{"formula": "V3CN2", "sg": "#155", "xc": "DFT-LDA", "electronic density of states near the Fermi level (within about 0.2 eV) [states/eV per atom]": 0.626}